First-principles data

Compound & Space group & System & Theory & Remark & Result \\
\hline
tetragonal BaO3Ti & P4mm & B_{O} center, on the 1b site with 2 Ti neighbours at a mean 2.05 Å & HSE06 & the perfect host is probably unstable at 0 K; this charge state isn't settled & closest boron–oxygen distance, charge state +5 1.37 Å; distance of the B atom from the lattice site, charge +5 2.45 Å \\
In-substituted AlN in the rocksalt structure (In cation-site fraction 50%) & - & stress-free, one quasi-random Al24In24N48 cell & r²SCAN+rVV10 & this method missed its lab check & energy above the wurtzite phase 521.4 meV per formula unit \\
loss of the CH3NC(CH3)NCH2 ligand from Ir(CH3NC(CH3)NCH2)* to the Ir(111) surface, leaving Ir* & - & - & r²SCAN+rVV10//rev-vdW-DF2 & this method puts whole depositions too far uphill & ΔE of reaction with adsorbates at infinite separation 0.13 eV \\
HfO2 & P21/c & (001)-oriented surface, baddeleyite structure, axes a < b < c, β = 100°, 15.6 Å slab, cut between atomic planes 0.21 Å apart, with O outermost on both sides, reconstructed in a cell of 5.11 × 10.36 Å, on one of the slab's two faces, for the O atom 0.08 Å below the outermost atom & r²SCAN & - & partial charge from Bader analysis -1.22 e; d_min(O–Hf), lower of 2 distinct values 1.927 Å; longer of the 2 distinct O–Hf nearest-neighbour distances 1.928 Å \\
amorphous InGaZnO_x (In/Ga/Zn molar ratio 1/3/2) & - & O atom (bonded to 1 In and 2 Ga; 3.84 Å from the defect) at an O vacancy (charge 0; the missing O was bonded to 1 In, 1 Ga and 1 Zn; nearest metals Zn at 1.7 Å, In at 2.0 Å, Ga at 2.6 Å, Zn at 3.2 Å and Ga at 3.6 Å) & LAK on r²SCAN geometries & such values missed their lab check; a learned potential made the glass & ¹⁷O quadrupolar coupling constant C_Q 2.01 MHz \\
Ru (0001), bare & - & reaction HfCp(NMe2)3 → Hf(C5H5)(NMe2)2* + NMe2* (HfCp(NMe2)3 = (cyclopentadienyl)tris(dimethylamido)hafnium) at a full inhibitor layer of 3-hexyne (bound by hexyne → C6H9* + ½ H2; 3.2 per nm²), less one molecule per cell,, 1.57 nm² cell & optB88-vdW//r²SCAN+rVV10 & not checked against measurements & apparent barrier (transition state vs. separated reactants) 1.87 eV; activation energy from the adsorbed state 2.80 eV; inhibitor-induced shift in transition-state energy (inhibited minus uninhibited surface, each at its best site) 3.57 eV; reaction energy from the separated reactants to the adsorbed products 0.89 eV \\
adsorbate-free Si(001)-(2x1) & - & band of the symmetric Si-Cl stretch of Cl bonded to Si (mixed with the motion of the slab's own bonds; Si-Si stretch of Si bonded to three Cl and Si; one mode per cell) at the reacting site after the step SiHCl3(g) → SiCl3* + H* (at the two atoms of one dimer (bare Si and bare Si)), 2.4 nm² cell & rev-vdW-DF2 & the product may have lower forms; less sure, as it couples to atoms that were held & harmonic vibrational frequency 356 cm^-1 \\
a-InGaZnO4 model prepared by cooling at 270 K/ps & - & O atom (bonded to 1 In and 3 Zn; 3.04 Å from the defect) at interstitial H (charge +1; as a hydroxyl; nearest metals Ga at 2.4 Å, Zn at 2.4 Å, Zn at 2.6 Å, Zn at 2.9 Å and Zn at 3.2 Å) & HSE06 on r²SCAN geometries & such values missed their lab check; a learned potential made the glass & ¹⁷O quadrupolar coupling constant C_Q 1.13 MHz \\
amorphous ternary oxide containing indium and gallium in a mole ratio of 1 to 1 & - & O atom (bonded to 2 Ga; to 1 In and 2 Ga without the defect; 1.80 Å from the defect) at interstitial H (charge -1; as a hydroxyl; nearest metals Ga at 2.5 Å, In at 2.7 Å, Ga at 2.8 Å, In at 3.1 Å and Ga at 3.3 Å) & r²SCAN & such values missed their lab check; a learned potential made the glass; it may ionize in a larger cell; metals trap two of the electrons, and in HSE06 such forms are almost never as stable as charge +1; includes a lasting rearrangement of the glass & ¹⁷O quadrupolar coupling constant C_Q 4.41 MHz; η (EFG) 0.75 \\
bare Mo(110) vs. amorphous Si3N4, NH2 and NH densities 4.3 and 4.3 nm⁻² & - & initial uptake of MoCl5 after the inhibitor 1-hexyne (100 Pa; a layer with a one-molecule gap in each cell wherever it stays), precursor at 10 Pa & transition-state theory on rev-vdW-DF2//r²SCAN+rVV10 (no better than guessing on published processes) & this method missed its lab check on sticking probabilities; first steps on ideal surfaces, not a film's selectivity; one patch of a glass that a learned potential made; the slab has a lower form; this approach missed its lab check on selectivity; uptake on Mo(110) is rough; uptake on Si3N4 may be too high & log10 of the uptake rate ratio of Mo(110) to Si3N4 at 250 °C -4.1; log10 of the uptake rate ratio of Mo(110) to Si3N4 at 400 °C -4.4 \\
the Σ57 (445)[1-10] symmetric tilt grain boundary in CsCl-type RhAl & - & - & r²SCAN + Landauer transport & this method missed its lab check on pure metals' clean boundaries; a lower structure may exist; may not be converged & RA 2.94 fΩ m²; mean probability of electron backscattering at the interface 55.3 %; areal Landauer conductance 0.1878 ×10¹⁵ S/m² \\
gaseous Ga(MeCp)Me2⁺ & - & doublet, cation of: dimethyl(methylcyclopentadienyl)gallium & ωB97X-D3(BJ) & - & ZPE 4.969 eV \\
clean (111)-oriented platinum surface & - & one impact of a neutral 4 eV Xe atom, incident at 45° from the normal, on a line that passes 1.37 Å from Pt at the top and 0.74 Å from Pt at the top, slab at 0 K, at the moment of the greatest force on the projectile & r²SCAN+rVV10 on r²SCAN geometries & not checked against measurements; one trajectory, not a mean & potential energy V (zero for the slab at rest with the projectile far away) 1.32 eV \\
S substituting for Si at the (011) twin boundary in MnP-type NiSi & - & 1.51 solute atoms per nm² & PBEsol + Landauer transport & the same calculation in r2SCAN missed its lab check on pure metals' clean boundaries; may not be converged & additional specific resistance due to the solute -0.040 fΩ m²; RA 1.74 fΩ m²; mean probability of electron backscattering at the interface 49.8 %; areal Landauer conductance 0.2861 ×10¹⁵ S/m² \\
one Ne atom on free-standing monolayer h-BN with a divacancy & - & in its physisorption well & HSE06-D3(BJ) on r²SCAN+rVV10 geometries & - & calculated Γ-point energy gap Eg in a supercell with 70 sheet atoms 3.51 eV \\
amorphous InGaZnO_x (In/Ga/Zn molar ratio 10/1/1) & - & In atom (bonded to 5 O; 3.65 Å from the defect) at interstitial H (charge +1; as a hydroxyl; nearest metals In at 2.6 Å, In at 2.6 Å, Ga at 2.7 Å, In at 3.1 Å and Zn at 3.2 Å) & LAK on r²SCAN geometries & such values missed their lab check, which had only other elements; a learned potential made the glass & nuclear quadrupole interaction constant C_Q(¹¹⁵In) -128 MHz \\
zircon-type HfO4Si & - & P_{Si} center, charge 0, spin 1/2, about C2 symmetry, nucleus: P with 4 O at 1.60 to 1.68 Å, part of the defect and with the most spin & DD-PBE0 on HSE06 geometries & this charge is never the stable one; the isotropic part lacks core polarization & isotropic ³¹P hyperfine coupling constant 2970 MHz; b(³¹P) (A∥ = a + 2b) 131 MHz \\
gas-phase dissociative electron attachment e⁻ + RuCpCl → RuCp + Cl⁻ & - & - & ωB97M-V//ωB97X-D3(BJ) & not checked against measurements & thermodynamic threshold energy at 0 K 1.26 eV \\
[MoO2(C2H4NO2)(C2H5NO2)(OH)] in aqueous solution & - & distorted octahedral, singlet, ligand bound by 1 amine N and 2 carboxyl O, protonated at amine N; ligand, in any protonation state: glycinate & B3LYP-D4/C-PCM with no outer waters & - & harmonic frequency of the highest-energy normal mode 3562 cm^-1 \\
H3PO4-promoted Si–O hydrolysis in water of Si(OSiH3)2(CH3)-OSiH3 (a cluster model of low-k organosilicate glass) & - & 3 further explicit waters, etchant at 1 mol/L, associative path & ωB97M-V/SMD//B3LYP-D4 & this method missed its lab check; in ωB97M-V/SMD it lies below a neighboring minimum, so is no barrier from that side & free energy of TS1 with respect to the isolated reactants at 25 °C (Si–O formation with 2 H transfers) 103.5 kJ mol⁻¹ \\
aqueous cleavage of the Si-O bond of Si(OSi(OH)3)F2-OSi(OH)3 (a cluster model of SiO2) by HF & - & 3 further explicit waters, etchant at 1 mol/L, associative path & ωB97M-V/SMD//B3LYP-D4 & this method missed its lab check & product complex (PC) electronic energy relative to infinitely separated reactants -53.6 kJ mol⁻¹ \\
Cu (111), bare & - & reaction Hf(OtBu)4 → Hf(OtBu)3* + OtBu* (Hf(OtBu)4 = tetrakis(tert-butoxo)hafnium) at a full inhibitor layer of acetylacetone (enol) (bound by Hacac → C5H7O2* + ½ H2; 2.7 per nm²), less one molecule per cell,, 1.48 nm² cell & rev-vdW-DF2//r²SCAN+rVV10 & not checked against measurements; an unconfirmed saddle; the inhibitors move aside, over an unknown barrier & apparent barrier (transition state vs. separated reactants) 0.04 eV; activation energy from the adsorbed state 0.93 eV; inhibitor-induced shift in transition-state energy (inhibited minus uninhibited surface, each at its best site) 0.38 eV \\
wurtzite GaN & P63mc & V_{Ga}-O_{N} complex, charge +1, spin 3/2, about Cs symmetry, nucleus: Ga with 4 N at 1.93 to 1.94 Å, 1.94 Å from the atom with the most spin, mean of 2 alike & PBEsol on HSE06 geometries & a state with opposed spins is lower; the ground state is unsure & ⁶⁹Ga quadrupolar coupling constant CQ 7.29 MHz; atomic spin population (Voronoi partitioning) 0.001 electrons \\
2H-MoS2 & P63/mmc & interstitial C & r²SCAN+rVV10 & - & closest carbon–sulfur distance, charge state -1 1.66 Å; closest carbon–sulfur distance, charge state -2 1.68 Å \\
symmetrical Σ3 (112) tilt boundary about [1-10] in fcc aluminum & - & - & RPBE & not checked against measurements & work of separation into two free surfaces 1.36 J/m² \\
AlLi2Rh & F-43m & (001) top surface, current along [110], single crystal with fully diffuse surfaces & r²SCAN + a Boltzmann size-effect model & not checked against measurements; its bulk resistivity comes from a calculation that missed its lab check & 295 K resistivity of a square nanowire, 5 nm × 5 nm cross-section 25.0 micro-ohm cm; 295 K resistivity of a square nanowire, 10 nm × 10 nm cross-section 16.2 micro-ohm cm; 295 K resistivity of a square nanowire, 20 nm × 20 nm cross-section 11.6 micro-ohm cm \\
removal of one neutral OH fragment from the free GeCl3(OH)⁻ ion to leave GeCl3⁻ & - & - & ωB97M-V//ωB97X-D3(BJ) & not checked against measurements & energy of dissociation at 0 K 1.92 eV \\
MgSiO3 with an amorphous structure & - & reaction Si-O + HF → Si-F + H-O of one molecule with one Si-O bond, at one 1.62 Å bond picked as typical, with the attacked Si bonded to 4 O, and the leaving O to 1 Si and 2 Mg at angles of 98° and 130° to the bond & r²SCAN+rVV10 & barely checked against measurements; a learned potential made the glass; other bonds change too; probably about 0.2 eV too low, to judge by coupled cluster on molecules; the search is unsure in glasses with a metal; the highest of 2 saddles & ETS (vs. free gas + empty glass) 1.34 eV \\
aqueous [Co(NH3)(OH)(H2O)4]⁺ & - & octahedral, quartet & B3LYP-D4/C-PCM with 12 explicit outer waters & a structure keeps a stray imaginary mode & average Co–N distance for coordinated ammonia 2.142 Å; d_avg(Co–OH) 2.034 Å; average Co–OH₂ bond length 2.199 Å; number of hydrogen bonds donated to outer-sphere water molecules 10; number of H-bonds accepted by the solute from the outer waters 5 \\
gas-phase reaction BMe3(NCMe) → BMe3 + MeCN & - & NCMe: acetonitrile & ωB97M-V//PBE0-D3(BJ) & this method missed its lab check & ΔH_diss(298 K) of the bond 11.1 kJ mol⁻¹; ΔrG (298 K, 1 bar) -39 kJ mol⁻¹; ΔrG (500 K, 1 bar) -73 kJ mol⁻¹; ΔrG (700 K, 1 bar) -106 kJ mol⁻¹ \\
tetragonal (P42/nmc) HfO2 with Ce on 12.5% of the cation sites & - & stress-free, one quasi-random Hf28Ce4O64 cell & HSE06 on r²SCAN+rVV10 geometries & not checked against measurements; the tetragonal cell is distorted, and is tetragonal only on average & energy of the highest filled state with respect to the polar Pca2_1 phase's, with the anions as the alignment reference -0.03 eV; conduction band edge relative to that of the polar Pca21 phase, with levels aligned at the anions -0.11 eV \\
Pca2₁ ZrO2 with Sc on 9.38% and V on 9.38% of the cation sites & - & stress-free, one quasi-random Zr26Sc3V3O64 cell, single domain, axis 1 the long one and 3 along the polarization as counted from fluorite & r²SCAN+rVV10 & functionals disagree widely & clamped-ion piezoelectric coefficient e33 0.58 C/m²; e33^int -1.47 C/m² \\